First-principles data

PBEsol run on CrBaF6 (Fm-3m, cubic), collinear up-up-down state (remark: doubtful: the smearing may have much effect on the result) finished: total energy with respect to the solution started from parallel spins = 4.435 meV per Cr atom
AM05 run on Ni3CrTe4 (R3m, rhombohedral), spin spiral with a rotation angle of 120° (remark: doubtful: it includes the strain energy of another functional's geometry) finished: total energy with respect to the solution started from parallel spins = 17.34 meV per Cr atom
HSE06 run on CrRbSe2 (R-3m, rhombohedral), uudd state (remark: doubtful: the k-mesh, or the interpolation on it, may be too coarse) finished: total energy with respect to the solution started from parallel spins = 62.13 meV per Cr atom
LDA run on CrAg2O2 (P-3m1, trigonal), spin spiral with a rotation angle of 120° (remark: doubtful) finished: total energy with respect to the solution started from parallel spins = 15.38 meV per Cr atom
AM05 run on Pt3Cr (P63/mmc, hexagonal), ↑↓↑↓ spin order (remark: doubtful) finished: total energy with respect to the solution started from parallel spins = 9.564 meV per Cr atom